{"formula": "MnCu₃Ba₄O₁₂", "sg": "Im3̄m", "xc": "r²SCAN", "energy of formation [eV per atom]": -1.69}
{"formula": "KVCl3", "sg": "P63/mmc", "xc": "r²SCAN+rVV10", "density [g/cm³]": 2.72, "cohesive energy [eV/atom]": 3.96}
{"formula": "AgC", "sg": "P-6m2", "xc": "HSE", "calculated least direct gap [eV]": 3.05}
{"formula": "MgRh4As2", "sg": "P42/mnm", "xc": "r²SCAN", "net moment [μB per atom]": 0.00}
{"formula": "Y2Pt3Ge", "sg": "P63/mmc", "xc": "a learned potential, which relaxed it where DFT didn't", "volume, as a learned potential alone relaxes it [Å³ per atom]": 18.05, "formation energy, as a learned potential alone relaxes it [eV per atom]": -1.122, "energy above rivals, as a learned potential alone relaxes it [meV per atom]": 50}
{"formula": "Mn₂O₃", "sg": "R3̄", "xc": "r²SCAN", "density [g/cm³]": 5.23, "energy above competing phases [meV/atom]": 4, "cohesive energy [eV/atom]": 5.06, "measured": "Mn2O3 (phase not stated): density 4.8 g/cm³, cohesive energy 4.76 eV per atom"}
{"formula": "AlMg₂KS₄", "sg": "I4̄2m", "xc": "HSEsol", "volume [Å³ per atom]": 22.6}
{"formula": "AlMnLiAs₂", "sg": "P4̄m2", "xc": "r²SCAN", "energy of formation [eV per atom]": -0.60}